Relaxed structures from a DFT study of the reaction SiH2(NEt2)2 → SiH2(NEt2)* + NEt2* (dissociative adsorption) on bare α-Al2O3(0001)

They can include metastable forms, forms that only their symmetry keeps from distorting, and reference structures, such as a clean host or a free molecule. Many lattices were held, and may come from another functional. Learned potentials proposed many of the starting structures, and made any amorphous part.

A slab (56 Al, 8 C, 22 H, 2 N, 84 O and 1 Si atoms), relaxed in r2SCAN+rVV10 with the first 35 atoms held:
173
Lattice="12.5758 0 0 -6.2879 10.891 0 0 0 27.5" pbc="T T F"
Al 0.001 0 6
Al 8.085 1.556 6
Al 3.594 3.112 6
Al -0.897 4.668 6
Al 7.187 6.224 6
Al 2.696 7.78 6
Al -1.796 9.335 6
O 11.002 0.59 6.137
O 1.299 1.069 6.137
O 3.871 1.453 6.137
O 6.511 2.146 6.137
O 9.383 2.625 6.137
O -0.621 3.009 6.137
O 2.019 3.702 6.137
O 4.892 4.181 6.137
O 7.464 4.565 6.137
O -2.472 5.258 6.137
O 0.401 5.737 6.137
O 2.972 6.121 6.137
O 5.612 6.814 6.137
O -4.091 7.293 6.137
O -1.519 7.677 6.137
O 1.121 8.369 6.137
O 3.994 8.848 6.137
O 6.565 9.233 6.137
O -3.37 9.925 6.137
O -0.498 10.404 6.137
O 2.074 10.788 6.137
Al 5.39 1.038 7.002
Al 0.899 2.594 7.002
Al 8.984 4.149 7.002
Al 4.492 5.705 7.002
Al 0.001 7.261 7.002
Al -4.49 8.817 7.002
Al 3.594 10.373 7.002
Al 2.697 0.518 7.28
Al 10.777 2.074 7.28
Al 6.291 3.632 7.284
Al 1.799 5.188 7.278
Al -2.697 6.742 7.282
Al 5.39 8.298 7.283
Al 0.899 9.853 7.283
O 4.276 0.061 8.283
O 6.791 0.554 8.285
O 9.591 0.927 8.28
O -0.21 1.62 8.274
O 2.304 2.118 8.28
O 5.104 2.486 8.28
O 7.875 3.171 8.288
O 10.384 3.667 8.282
O 0.617 4.05 8.27
O 3.378 4.728 8.279
O 5.887 5.228 8.274
O 8.695 5.602 8.275
O -1.108 6.295 8.27
O 1.402 6.787 8.278
O 4.202 7.152 8.272
O 6.97 7.842 8.282
O -3.093 8.341 8.282
O -0.291 8.715 8.282
O 2.474 9.404 8.286
O 4.993 9.898 8.283
O -4.778 10.27 8.28
Al -0.001 0.003 9.167
Al 8.085 1.549 9.175
Al 3.603 3.114 9.179
Al -0.896 4.682 9.156
Al 7.183 6.216 9.176
Al 2.698 7.78 9.167
Al -1.8 9.333 9.181
Al 5.388 1.032 9.578
Al 0.92 2.597 9.556
Al 8.981 4.15 9.608
Al 4.49 5.705 9.575
Al -0.002 7.269 9.576
Al -4.499 8.812 9.576
Al 3.588 10.365 9.611
O -0.579 3.234 10.43
O 7.456 4.781 10.445
O -2.278 5.159 10.436
O 3.802 8.727 10.443
O 8.394 0.126 10.528
O 11.159 0.506 10.47
O 1.1 0.986 10.477
O 3.879 1.656 10.481
O 6.681 2.023 10.467
O 9.212 2.479 10.477
O 2.192 3.587 10.475
O 4.705 4.086 10.476
O 0.216 5.655 10.475
O 2.982 6.321 10.477
O 5.772 6.696 10.482
O 8.291 7.201 10.48
O -1.51 7.883 10.485
O 1.285 8.259 10.473
O 6.565 9.447 10.468
O -3.211 9.808 10.482
O -0.687 10.312 10.487
Al 10.83 2.14 11.345
Al 2.675 0.515 11.474
Al 6.306 3.632 11.466
Al 1.79 5.189 11.471
Al -2.713 6.716 11.483
Al 5.369 8.303 11.464
Al 0.91 9.858 11.49
Al -0.923 4.68 11.734
Al 2.691 7.794 11.735
Al 6.239 10.886 11.745
Al 8.073 1.56 11.762
Al 3.59 3.112 11.758
Al 7.198 6.201 11.758
Al -1.805 9.326 11.761
O 10.522 3.535 12.5
O 6.95 0.451 12.63
O -0.456 1.534 12.589
O 2.456 2.002 12.614
O 5.11 2.698 12.619
O 7.699 3.096 12.554
O 0.598 4.249 12.604
O 3.183 4.636 12.616
O 6.062 5.109 12.622
O 8.714 5.757 12.598
O -1.308 6.185 12.628
O 1.575 6.674 12.611
O 4.199 7.375 12.63
O 6.772 7.739 12.615
O -2.931 8.217 12.62
O -0.283 8.923 12.631
O 2.294 9.31 12.59
O 5.113 9.793 12.568
O -4.807 10.481 12.616
O -2.221 10.851 12.622
Al 5.368 1.033 12.715
Al 0.873 2.585 12.693
Al 4.485 5.71 12.7
Al -0.005 7.259 12.707
Al -4.508 8.818 12.706
O 9.487 1.138 13.015
Al 8.991 4.12 13.077
Al 3.59 10.232 13.205
Si 9.513 1.573 14.702
N 9.151 3.554 14.886
H 7.476 5.782 14.861
H 2.713 7.846 14.856
H 7.089 3.301 15.043
H -1.378 3.954 14.955
H 1.549 10.044 15.142
N 3.584 10.482 15.067
H 10.898 1.829 15.153
H 5.642 10.79 15.157
H 8.192 1.349 15.332
H -2.372 5.342 15.331
C -2.269 4.263 15.509
H 5.167 9.147 15.521
C 7.878 3.785 15.625
C 2.441 9.811 15.733
C 4.895 10.197 15.695
C 7.524 5.254 15.817
C 2.579 8.301 15.842
H 6.539 5.323 16.289
H 1.672 7.882 16.289
H 8.236 5.776 16.461
H 3.421 8.005 16.474
H 7.913 3.277 16.598
H 2.283 10.253 16.726
C -2.078 4.003 16.995
H 10.595 2.936 17.208
C 4.955 10.514 17.179
H -1.162 4.494 17.336
H 10.967 0.664 17.373
H 9.672 4.392 17.594
H 5.972 10.362 17.55
H 4.291 9.875 17.766

A slab (56 Al, 8 C, 22 H, 2 N, 84 O and 1 Si atoms), relaxed in r2SCAN+rVV10 with the first 35 atoms held:
173
Lattice="12.5758 0 0 -6.2879 10.891 0 0 0 27.5" pbc="T T F"
Al 0.001 0 6
Al 8.085 1.556 6
Al 3.594 3.112 6
Al -0.897 4.668 6
Al 7.187 6.224 6
Al 2.696 7.78 6
Al -1.796 9.335 6
O 11.002 0.59 6.137
O 1.299 1.069 6.137
O 3.871 1.453 6.137
O 6.511 2.146 6.137
O 9.383 2.625 6.137
O -0.621 3.009 6.137
O 2.019 3.702 6.137
O 4.892 4.181 6.137
O 7.464 4.565 6.137
O -2.472 5.258 6.137
O 0.401 5.737 6.137
O 2.972 6.121 6.137
O 5.612 6.814 6.137
O -4.091 7.293 6.137
O -1.519 7.677 6.137
O 1.121 8.369 6.137
O 3.994 8.848 6.137
O 6.565 9.233 6.137
O -3.37 9.925 6.137
O -0.498 10.404 6.137
O 2.074 10.788 6.137
Al 5.39 1.038 7.002
Al 0.899 2.594 7.002
Al 8.984 4.149 7.002
Al 4.492 5.705 7.002
Al 0.001 7.261 7.002
Al -4.49 8.817 7.002
Al 3.594 10.373 7.002
Al 2.701 0.518 7.28
Al 10.782 2.082 7.281
Al 6.288 3.636 7.284
Al 1.796 5.186 7.283
Al -2.696 6.74 7.286
Al 5.393 8.291 7.281
Al 0.892 9.853 7.281
O 4.288 0.062 8.282
O 6.814 0.552 8.3
O 9.585 0.926 8.283
O -0.228 1.599 8.297
O 2.296 2.112 8.283
O 5.108 2.484 8.282
O 7.87 3.181 8.276
O 10.382 3.663 8.279
O 0.607 4.036 8.277
O 3.376 4.733 8.282
O 5.88 5.237 8.27
O 8.696 5.603 8.272
O -1.109 6.29 8.272
O 1.397 6.78 8.274
O 4.194 7.176 8.293
O 6.969 7.847 8.273
O -3.087 8.342 8.278
O -0.285 8.713 8.278
O 2.482 9.4 8.288
O 4.996 9.91 8.288
O -4.764 10.267 8.272
Al 8.085 1.595 9.172
Al 3.597 3.113 9.178
Al -0.904 4.672 9.176
Al 7.184 6.223 9.174
Al 2.666 7.766 9.187
Al -1.791 9.329 9.18
Al -6.246 10.87 9.175
Al 3.592 10.377 9.49
Al 5.392 1.028 9.59
Al 0.896 2.594 9.582
Al 8.982 4.163 9.628
Al 4.493 5.708 9.591
Al -0.014 7.25 9.59
Al -4.479 8.805 9.585
O 7.44 4.781 10.431
O -2.272 5.156 10.437
O 1.082 0.965 10.477
O 3.878 1.656 10.475
O 6.703 2.015 10.465
O 9.198 2.487 10.465
O -0.613 3.212 10.463
O 2.19 3.585 10.472
O 4.706 4.082 10.475
O 0.213 5.634 10.474
O 2.976 6.344 10.474
O 5.782 6.711 10.472
O 8.296 7.2 10.459
O -1.515 7.885 10.479
O 1.286 8.244 10.464
O 3.806 8.83 10.527
O 6.58 9.451 10.452
O -3.192 9.818 10.474
O -0.671 10.302 10.485
O 8.475 0.066 10.605
O 11.057 0.454 10.584
Al 2.695 0.511 11.478
Al 10.784 2.156 11.461
Al 6.321 3.647 11.491
Al 1.772 5.174 11.474
Al -2.714 6.713 11.482
Al 5.421 8.275 11.501
Al 0.878 9.826 11.524
Al 3.597 3.111 11.75
Al 8.052 1.615 11.771
Al -0.95 4.667 11.769
Al 7.214 6.193 11.753
Al 2.668 7.748 11.783
Al -1.806 9.323 11.759
Al 6.293 10.875 11.783
Al 3.587 10.306 12.083
O 8.723 5.768 12.548
O 6.956 0.46 12.618
O -0.417 1.53 12.607
O 2.462 2 12.61
O 5.117 2.698 12.617
O 7.725 3.132 12.582
O 10.482 3.563 12.577
O 0.593 4.245 12.615
O 3.181 4.631 12.616
O 6.065 5.115 12.622
O -1.31 6.189 12.633
O 1.552 6.648 12.633
O 4.211 7.34 12.605
O 6.799 7.727 12.624
O -2.918 8.22 12.624
O -0.294 8.91 12.648
O 2.285 9.29 12.584
O 5.154 9.764 12.566
O -4.763 10.462 12.632
O -2.198 10.857 12.623
Al 5.381 1.04 12.793
O 9.579 1.074 12.762
Al 0.887 2.594 12.778
Al 4.49 5.688 12.786
Al -0.016 7.25 12.807
Al -4.489 8.799 12.805
Al 8.97 4.193 13.262
Si 9.616 1.157 14.52
H 3.001 7.947 14.639
H 10.751 2.031 14.822
H 8.232 1.501 14.861
H 6.904 3.691 15.023
N 8.925 4.119 15.07
H 7.073 6.182 15.132
H 5.689 10.791 15.062
H 5.197 9.125 15.222
H 1.637 9.992 15.204
N 3.639 10.536 15.228
H -1.618 4.399 15.297
C 4.994 10.136 15.599
C 7.621 4.163 15.708
C 2.755 8.227 15.663
C 2.537 9.729 15.768
C -2.535 4.584 15.874
C 7.12 5.571 16.041
H -2.56 5.679 16.04
H 1.842 7.703 15.963
H 3.558 7.882 16.321
H 6.121 5.536 16.49
H 7.606 3.553 16.627
H 7.78 6.076 16.753
H 2.348 9.995 16.82
H 10.171 2.809 17.124
C 5.263 10.217 17.096
C 10.169 3.899 17.233
H 6.293 9.918 17.315
H 11.404 0.346 17.462
H -1.475 4.195 17.724
H 4.601 9.558 17.664
H 9.348 4.165 17.904

A slab (56 Al, 8 C, 22 H, 2 N, 84 O and 1 Si atoms), relaxed in r2SCAN+rVV10 with the first 35 atoms held:
173
Lattice="12.5758 0 0 -6.2879 10.891 0 0 0 27.5" pbc="T T F"
Al 0.001 0 6
Al 8.085 1.556 6
Al 3.594 3.112 6
Al -0.897 4.668 6
Al 7.187 6.224 6
Al 2.696 7.78 6
Al -1.796 9.335 6
O 11.002 0.59 6.137
O 1.299 1.069 6.137
O 3.871 1.453 6.137
O 6.511 2.146 6.137
O 9.383 2.625 6.137
O -0.621 3.009 6.137
O 2.019 3.702 6.137
O 4.892 4.181 6.137
O 7.464 4.565 6.137
O -2.472 5.258 6.137
O 0.401 5.737 6.137
O 2.972 6.121 6.137
O 5.612 6.814 6.137
O -4.091 7.293 6.137
O -1.519 7.677 6.137
O 1.121 8.369 6.137
O 3.994 8.848 6.137
O 6.565 9.233 6.137
O -3.37 9.925 6.137
O -0.498 10.404 6.137
O 2.074 10.789 6.137
Al 5.391 1.038 7.002
Al 0.899 2.594 7.002
Al 8.984 4.149 7.002
Al 4.492 5.705 7.002
Al 0.001 7.261 7.002
Al -4.491 8.817 7.002
Al 3.594 10.373 7.002
Al 2.694 0.518 7.282
Al 10.778 2.075 7.28
Al 6.291 3.631 7.28
Al 1.798 5.188 7.281
Al -2.696 6.74 7.285
Al 5.39 8.299 7.285
Al 0.902 9.854 7.282
O 4.274 0.059 8.286
O 6.785 0.561 8.272
O 9.598 0.928 8.266
O -0.206 1.621 8.272
O 2.305 2.117 8.283
O 5.097 2.49 8.28
O 7.864 3.176 8.271
O 10.388 3.675 8.273
O 0.616 4.05 8.277
O 3.375 4.73 8.283
O 5.886 5.229 8.278
O 8.695 5.604 8.281
O -1.105 6.295 8.276
O 1.407 6.789 8.287
O 4.205 7.152 8.277
O 6.972 7.836 8.295
O -3.091 8.335 8.29
O -0.288 8.717 8.29
O 2.478 9.397 8.28
O 4.998 9.891 8.279
O -4.779 10.264 8.286
Al 12.57 0.002 9.175
Al 8.093 1.555 9.156
Al 3.594 3.115 9.183
Al -0.899 4.675 9.167
Al 7.182 6.21 9.19
Al 2.706 7.786 9.183
Al -1.801 9.332 9.189
Al 5.392 1.036 9.557
Al 0.902 2.591 9.559
Al 8.985 4.154 9.603
Al 4.492 5.71 9.563
Al 0.006 7.27 9.574
Al -4.498 8.803 9.582
Al 3.592 10.372 9.606
O 11.189 0.485 10.448
O 9.196 2.514 10.425
O -2.276 5.158 10.449
O 8.361 0.118 10.453
O 1.117 0.981 10.478
O 3.896 1.651 10.49
O 6.664 2.028 10.468
O -0.591 3.219 10.46
O 2.183 3.578 10.484
O 4.7 4.101 10.484
O 7.46 4.783 10.453
O 0.224 5.664 10.485
O 3.001 6.324 10.495
O 5.765 6.69 10.505
O 8.299 7.191 10.511
O -1.494 7.88 10.502
O 1.294 8.262 10.493
O 3.807 8.74 10.459
O 6.574 9.432 10.494
O -3.207 9.793 10.489
O -0.686 10.33 10.498
Al 10.767 2.083 11.429
Al 2.682 0.507 11.484
Al 6.309 3.633 11.471
Al 1.796 5.202 11.485
Al -2.705 6.693 11.512
Al 5.373 8.317 11.498
Al 0.931 9.874 11.488
Al 8.099 1.568 11.715
Al -0.915 4.669 11.739
Al 3.594 3.113 11.768
Al 7.216 6.189 11.785
Al 2.708 7.833 11.772
Al -1.797 9.316 11.773
Al 6.25 10.885 11.757
O 6.976 0.468 12.612
Al 5.38 1.032 12.554
O 9.608 1.186 12.604
O -0.406 1.533 12.589
O 2.475 1.995 12.614
Al 0.901 2.603 12.602
O 5.118 2.7 12.612
O 7.686 3.08 12.567
O -2.023 3.555 12.552
O 0.611 4.267 12.614
O 3.182 4.637 12.612
O 6.061 5.104 12.621
Al 4.484 5.713 12.561
O -1.294 6.183 12.636
O 1.593 6.695 12.623
Al 0.005 7.265 12.642
O 4.215 7.381 12.635
O 6.782 7.73 12.638
O -2.92 8.2 12.637
O -0.262 8.934 12.632
O 2.334 9.36 12.621
O 5.117 9.812 12.633
O -4.792 10.473 12.62
O -2.21 10.844 12.618
O 8.72 5.707 12.654
Al -4.496 8.811 12.68
Al 8.999 4.042 13.09
Al 3.582 10.445 13.108
H 6.965 5.037 14.686
H 4.338 8.347 14.694
H 7.626 0.333 14.828
H -1.081 2.004 14.756
H -1.502 4.398 14.941
N 9.696 0.065 15.04
N 9.216 3.395 14.996
H -2.879 5.448 15.132
H 1.809 9.581 15.088
H 7.288 2.622 15.194
Si 10.145 1.835 15.282
H 5.416 10.491 15.435
C 1.995 10.6 15.439
C -2.441 4.511 15.493
C 7.899 3.367 15.714
C 7.166 4.695 15.706
C 4.286 8.693 15.731
C 4.44 10.199 15.839
H 6.198 4.557 16.196
H 7.707 5.473 16.249
H 3.354 8.338 16.176
H 5.113 8.223 16.272
H 8.058 3.027 16.746
H 10.16 1.847 16.767
H 4.402 10.521 16.887
C 1.673 10.715 16.919
C -2.187 4.615 16.988
H 0.62 10.456 17.06
H -1.663 5.558 17.169
H 8.109 0.831 17.311
H -1.562 3.81 17.373
H 2.264 10.026 17.527
H 9.464 4.638 17.568

A slab (56 Al, 8 C, 22 H, 2 N, 84 O and 1 Si atoms), relaxed in r2SCAN+rVV10 with the first 35 atoms held:
173
Lattice="12.5758 0 0 -6.2879 10.891 0 0 0 27.5" pbc="T T F"
Al 0.001 0 6
Al 8.085 1.556 6
Al 3.594 3.112 6
Al -0.897 4.668 6
Al 7.187 6.224 6
Al 2.696 7.78 6
Al -1.796 9.335 6
O 11.002 0.59 6.137
O 1.299 1.069 6.137
O 3.871 1.453 6.137
O 6.511 2.146 6.137
O 9.383 2.625 6.137
O -0.621 3.009 6.137
O 2.019 3.702 6.137
O 4.892 4.181 6.137
O 7.464 4.565 6.137
O -2.472 5.258 6.137
O 0.401 5.737 6.137
O 2.972 6.121 6.137
O 5.612 6.814 6.137
O -4.091 7.293 6.137
O -1.519 7.677 6.137
O 1.121 8.369 6.137
O 3.994 8.848 6.137
O 6.565 9.233 6.137
O -3.37 9.925 6.137
O -0.498 10.404 6.137
O 2.074 10.789 6.137
Al 5.391 1.038 7.002
Al 0.899 2.594 7.002
Al 8.984 4.149 7.002
Al 4.492 5.705 7.002
Al 0.001 7.261 7.002
Al -4.491 8.817 7.002
Al 3.594 10.373 7.002
Al 2.694 0.518 7.282
Al 10.778 2.075 7.28
Al 6.291 3.631 7.281
Al 1.798 5.188 7.282
Al -2.696 6.739 7.284
Al 5.389 8.299 7.284
Al 0.902 9.854 7.282
O 4.274 0.058 8.287
O 6.785 0.56 8.272
O 9.598 0.927 8.266
O -0.206 1.622 8.273
O 2.304 2.117 8.283
O 5.097 2.488 8.279
O 7.865 3.175 8.272
O 10.388 3.675 8.273
O 0.616 4.05 8.28
O 3.375 4.73 8.284
O 5.885 5.23 8.277
O 8.696 5.605 8.281
O -1.105 6.294 8.276
O 1.406 6.788 8.285
O 4.205 7.151 8.276
O 6.972 7.838 8.293
O -3.092 8.337 8.289
O -0.289 8.717 8.289
O 2.479 9.397 8.28
O 4.999 9.891 8.28
O -4.779 10.266 8.287
Al 12.571 0.006 9.176
Al 8.094 1.553 9.155
Al 3.596 3.115 9.183
Al -0.9 4.674 9.169
Al 7.181 6.211 9.187
Al 2.706 7.784 9.18
Al -1.8 9.331 9.189
Al 5.391 1.036 9.557
Al 0.903 2.594 9.562
Al 8.983 4.152 9.604
Al 4.492 5.709 9.57
Al 0.007 7.268 9.571
Al -4.499 8.806 9.576
Al 3.595 10.369 9.606
O 9.202 2.51 10.424
O 7.455 4.786 10.445
O -2.275 5.156 10.447
O 8.364 0.119 10.454
O 11.188 0.487 10.45
O 1.115 0.984 10.481
O 3.895 1.651 10.489
O 6.664 2.021 10.467
O -0.591 3.219 10.465
O 2.187 3.58 10.486
O 4.703 4.095 10.482
O 0.223 5.665 10.488
O 2.996 6.325 10.491
O 5.767 6.691 10.504
O 8.298 7.199 10.508
O -1.495 7.881 10.498
O 1.292 8.261 10.488
O 3.81 8.734 10.454
O 6.577 9.433 10.497
O -3.21 9.793 10.493
O -0.685 10.33 10.5
Al 10.767 2.084 11.436
Al 2.682 0.511 11.487
Al 6.309 3.634 11.463
Al 1.801 5.202 11.485
Al -2.704 6.695 11.499
Al 5.369 8.316 11.497
Al 0.933 9.872 11.48
Al 8.102 1.565 11.715
Al -0.913 4.669 11.744
Al 3.6 3.113 11.768
Al 7.207 6.19 11.781
Al 2.711 7.825 11.765
Al -1.796 9.317 11.774
Al 6.246 10.886 11.757
O 7.697 3.089 12.532
O 6.987 0.463 12.629
Al 5.389 1.028 12.562
O 9.607 1.189 12.625
O -0.407 1.531 12.599
O 2.478 1.999 12.617
Al 0.902 2.602 12.609
O 5.125 2.696 12.613
O -2.022 3.559 12.563
O 0.617 4.267 12.611
O 3.19 4.638 12.618
O 6.069 5.102 12.638
Al 4.493 5.712 12.623
O 8.72 5.712 12.625
O -1.299 6.183 12.637
O 1.595 6.694 12.622
Al 0.006 7.259 12.636
O 4.213 7.379 12.644
O 6.78 7.733 12.635
O -2.92 8.199 12.633
Al -4.496 8.813 12.641
O -0.26 8.93 12.626
O 2.335 9.359 12.597
O 5.106 9.813 12.621
O -4.795 10.476 12.622
O -2.207 10.845 12.619
Al 8.997 4.056 13.079
Al 3.569 10.436 13.12
H 1.048 9.461 14.596
H -1.143 2.213 14.713
H -3.383 6.234 14.76
H 4.691 8.4 14.783
H 7.215 2.368 14.853
N 9.048 3.373 14.977
H 7.052 4.08 15.011
H 5.65 10.723 15.006
N 9.845 0.06 15.053
Si 10.114 1.884 15.233
C 7.607 3.224 15.408
H -1.773 4.459 15.38
H 2.258 8.461 15.397
C 1.603 9.324 15.524
C 4.832 10.389 15.652
H 7.931 0.53 15.827
C 9.789 4.411 15.795
C 9.17 5.8 15.762
C 4.865 8.875 15.753
C 2.354 10.591 15.898
H 8.138 5.802 16.121
H 5.865 8.582 16.085
H 0.895 9.103 16.329
H -2.821 6.443 16.426
H 4.148 8.496 16.485
H 4.971 10.835 16.647
H 10.139 1.889 16.723
H 9.872 4.061 16.83
C 7.365 3.086 16.9
H 2.698 10.56 16.94
H 6.298 2.911 17.058
H 7.909 2.251 17.346
H 7.633 3.991 17.451

A slab (56 Al, 8 C, 22 H, 2 N, 84 O and 1 Si atoms), relaxed in r2SCAN+rVV10 with the first 35 atoms held:
173
Lattice="12.5758 0 0 -6.2879 10.891 0 0 0 27.5" pbc="T T F"
Al 0.001 0 6
Al 8.085 1.556 6
Al 3.594 3.112 6
Al -0.897 4.668 6
Al 7.187 6.224 6
Al 2.696 7.78 6
Al -1.796 9.335 6
O 11.002 0.59 6.137
O 1.299 1.069 6.137
O 3.871 1.453 6.137
O 6.511 2.146 6.137
O 9.383 2.625 6.137
O -0.621 3.009 6.137
O 2.019 3.702 6.137
O 4.892 4.181 6.137
O 7.464 4.565 6.137
O -2.472 5.258 6.137
O 0.401 5.737 6.137
O 2.972 6.121 6.137
O 5.612 6.814 6.137
O -4.091 7.293 6.137
O -1.519 7.677 6.137
O 1.121 8.369 6.137
O 3.994 8.848 6.137
O 6.565 9.233 6.137
O -3.37 9.925 6.137
O -0.498 10.404 6.137
O 2.074 10.789 6.137
Al 5.391 1.038 7.002
Al 0.899 2.594 7.002
Al 8.984 4.149 7.002
Al 4.492 5.705 7.002
Al 0.001 7.261 7.002
Al -4.491 8.817 7.002
Al 3.594 10.373 7.002
Al 2.695 0.518 7.282
Al 10.778 2.075 7.28
Al 6.291 3.631 7.28
Al 1.798 5.188 7.281
Al -2.696 6.74 7.285
Al 5.389 8.299 7.284
Al 0.902 9.855 7.282
O 4.274 0.059 8.286
O 6.785 0.561 8.273
O 9.597 0.928 8.266
O -0.206 1.621 8.272
O 2.303 2.117 8.282
O 5.097 2.489 8.28
O 7.865 3.176 8.272
O 10.388 3.675 8.274
O 0.615 4.051 8.278
O 3.375 4.729 8.284
O 5.886 5.229 8.278
O 8.696 5.605 8.281
O -1.105 6.294 8.276
O 1.407 6.788 8.287
O 4.205 7.151 8.276
O 6.972 7.837 8.294
O -3.091 8.336 8.29
O -0.288 8.716 8.289
O 2.478 9.397 8.28
O 4.999 9.891 8.278
O -4.779 10.265 8.287
Al 12.57 0.004 9.174
Al 8.092 1.555 9.157
Al 3.594 3.113 9.183
Al -0.9 4.675 9.168
Al 7.182 6.21 9.188
Al 2.707 7.785 9.181
Al -1.799 9.332 9.188
Al 5.391 1.036 9.562
Al 0.902 2.592 9.559
Al 8.984 4.153 9.603
Al 4.492 5.709 9.564
Al 0.006 7.269 9.572
Al -4.498 8.805 9.579
Al 3.592 10.371 9.606
O 11.188 0.487 10.446
O 9.197 2.514 10.427
O 7.459 4.785 10.45
O -2.277 5.158 10.449
O 8.36 0.121 10.453
O 1.115 0.984 10.481
O 3.891 1.653 10.486
O 6.665 2.026 10.469
O -0.59 3.218 10.463
O 2.182 3.578 10.486
O 4.7 4.097 10.483
O 0.223 5.664 10.487
O 3.003 6.322 10.497
O 5.765 6.692 10.503
O 8.299 7.196 10.511
O -1.494 7.879 10.5
O 1.294 8.261 10.49
O 3.808 8.736 10.453
O 6.576 9.433 10.494
O -3.208 9.795 10.492
O -0.685 10.326 10.496
Al 10.764 2.081 11.431
Al 2.684 0.51 11.485
Al 6.308 3.632 11.466
Al 1.798 5.201 11.486
Al -2.704 6.695 11.511
Al 5.37 8.318 11.497
Al 0.932 9.875 11.48
Al 8.098 1.567 11.72
Al -0.914 4.668 11.74
Al 3.596 3.11 11.768
Al 7.212 6.191 11.781
Al 2.709 7.832 11.769
Al -1.794 9.319 11.771
Al 6.247 10.885 11.755
O 6.984 0.463 12.63
Al 5.388 1.03 12.6
O 9.607 1.188 12.611
O -0.409 1.529 12.597
O 2.475 1.995 12.616
Al 0.899 2.6 12.594
O 5.119 2.697 12.615
O 7.685 3.084 12.559
O -2.023 3.556 12.554
O 0.612 4.265 12.612
O 3.184 4.635 12.615
O 6.058 5.105 12.615
Al 4.482 5.716 12.569
O 8.717 5.713 12.649
O -1.295 6.182 12.637
O 1.594 6.695 12.622
Al 0.005 7.262 12.637
O 4.213 7.384 12.642
O 6.78 7.733 12.636
O -2.917 8.202 12.634
O -0.259 8.932 12.627
O 2.337 9.366 12.601
O 5.107 9.814 12.619
O -4.793 10.473 12.621
O -2.206 10.846 12.62
Al -4.494 8.81 12.659
Al 8.997 4.049 13.081
Al 3.574 10.445 13.121
H 1.062 9.552 14.609
H 6.931 5.01 14.667
H -1.03 2.199 14.797
H 4.678 8.4 14.778
H 7.281 2.567 15.042
N 9.183 3.408 14.984
H -1.601 4.526 14.999
H 5.687 10.701 14.974
N 9.889 0.088 15.056
H -3.048 5.48 15.187
Si 10.198 1.903 15.267
H 2.246 8.512 15.396
C -2.557 4.563 15.532
C 1.616 9.392 15.533
C 7.838 3.295 15.64
C 4.873 10.389 15.636
C 7.059 4.596 15.671
C 4.871 8.875 15.745
H 8.004 0.592 15.887
C 2.405 10.631 15.921
H 6.057 4.388 16.058
H 5.868 8.561 16.068
H 7.519 5.346 16.318
H 0.904 9.184 16.339
H 4.154 8.516 16.485
H 5.04 10.836 16.627
H 7.961 2.896 16.656
H 10.141 1.877 16.752
C -2.341 4.638 17.036
H 2.77 10.567 16.954
H -1.889 5.608 17.259
H -1.67 3.866 17.411
H 9.297 4.576 17.593
